First-principles data

| Crystal | Space group | Functional | Bulk elastic modulus [GPa] |
|---|---|---|---|
| Bi3LuO6 | P1 | r2SCAN+U | 54 |
| AlSbSiO6 | P42nm | DFT (r2SCAN) | 252 |
| MnGe2O6 | Pbcn | DFT (r2SCAN) | 255 |
| Rh2LaAs | Cmcm | r2SCAN+rVV10 | 142 |
| WNb11Ga3MnO36 | P1 | DFT (r2SCAN) | 100 |
| Cu(HSO4)2 | P21/c | r2SCAN+U | 33 |
| HoGeTe3 | R-3 | r2SCAN+rVV10 | 24 |
| MgZn7O8 | P3m1 | DFT (r2SCAN) | 147 |
| Re5B6 | P63/mmc | DFT (r2SCAN) | 362 |
| Cu18Mg4LaBa | P-6m2 | DFT (r2SCAN) | 99 |
| WC-type hafnium monosulfide | - | r2SCAN+rVV10 | 164 |
| BiLaNaSb3O11 | P23 | DFT (r2SCAN) | 124 |